Computed values

crystal  case  method  remark  Ead (negative = bound) [eV]  adsorption energy relative to that on the clean surface (positive = destabilized) [eV]
Si2H6 adsorbed on Mo(321) precovered with 5.4 I per nm²  1.11 nm² cell  optB88-vdW//rev-vdW-DF2  the same calculation in rev-vdW-DF2 missed its lab check on clean surfaces; the layer rearranges into a higher form than its reference, and a lower one may exist; an adsorbed state may be short-lived; it may split as it lands  -0.72  1.81
BH₃(ads) on B-precovered Ru(101̄5) with an B areal density of 11.8 × 10^14 cm⁻²  cell cross-section 1.35 nm^2  rev-vdW-DF2  this method missed its lab check on clean surfaces  -2.73  0.18